According to r2SCAN+rVV10, beta-Ge3N4 (P6_3/m, hexagonal) has a heat of formation of -0.2 eV per atom. Experimentally, Ge3N4 (phase not stated) has a formation enthalpy of -15.1 kcal/mol (298 K).
At the DFT (r2SCAN) level, GdBO3 (C2/c) shows a heat of formation of -3.3 eV per atom.
At the DFT (r2SCAN) level, SrCl4 (P-1, triclinic) shows a heat of formation of -1.7 eV per atom.
According to r2SCAN+U, CoPtAsO6 (P-31c) has a heat of formation of -1.1 eV per atom.
According to r2SCAN+rVV10, Y3CuSnSe7 (P6_3, hexagonal) has a heat of formation of -1.5 eV per atom.
According to r2SCAN+rVV10, Ga2BiAs (I-42d) has a heat of formation of -0.2 eV per atom.
According to hybrid DFT (HSE06), InNbO3 (Fd-3m) has a heat of formation of -2.1 eV per atom.
According to r2SCAN+rVV10, HfZr2Se6 (P-3m1) has a heat of formation of -1.6 eV per atom.